Simulation summary

optB86b-vdW run on Ti₄CN₃ [R3̄m, #166], neutral point defect V_C, 32-atom supercell finished: DOS near E_F (about ±0.4 eV) = 0.403 states/eV per atom
DFT-PBEsol run on Sn₂Si₃C₄Ge [Cm, #8], point defect B_C (site 3 of 4), substituted fraction x = 1/12 finished: DOS near E_F (about ±0.4 eV) = 0.076 states/eV per atom
rev-vdW-DF2 run on TaHfTe₄ [P3̄m1, #164] finished: DOS near E_F (about ±0.4 eV) = 0.438 states/eV per atom
DFT-PBE run on Cu₂NiCo [Cm, #8], point defect Zn_Co (next to 2 Co, 5 Cu and 5 Ni), substituted fraction x = 1/6 finished: DOS near E_F (about ±0.4 eV) = 0.952 states/eV per atom, degree of spin polarisation around E_F = -55.52 %, total spin magnetic moment of the cell = 9.918 μB, largest single-site spin moment (m_max) = 1.653 μB
PW91 run on FeB-type TiSi [Pnma], neutral H interstitial, 32-atom cell finished: DOS near E_F (about ±0.4 eV) = 0.418 states/eV per atom
rSCAN run on Si₂CGe [R3m, #160], point defect P_Si (next to 1 Ge and 3 Si), substituted fraction x = 1/14 finished: DOS near E_F (about ±0.4 eV) = 0.161 states/eV per atom
PBE+D3 run on TeSe₃ [Im3̄m, #229] finished: DOS near E_F (about ±0.4 eV) = 0.524 states/eV per atom
DFT-PBEsol run on 2H-Ag finished: DOS near E_F (about ±0.4 eV) = 0.290 states/eV per atom
DFT-PBE run on Pt₃CoGe₂Si₂ [Pm, #6], neutral point defect Co_Si (6-fold site), 32-atom supercell finished: DOS near E_F (about ±0.4 eV) = 0.394 states/eV per atom, degree of spin polarisation around E_F = -23.80 %, total spin magnetic moment of the cell = 2.854 μB, largest single-site spin moment (m_max) = 2.010 μB
WC run on TiGeSi [Imm2, #44] finished: DOS near E_F (about ±0.4 eV) = 0.559 states/eV per atom
DFT (LDA) run on WZrC₂ [R3̄m, #166] finished: DOS near E_F (about ±0.4 eV) = 0.295 states/eV per atom
DFT-PBE run on PtSnSe₄ [P3̄m1, #164] finished: DOS near E_F (about ±0.4 eV) = 0.215 states/eV per atom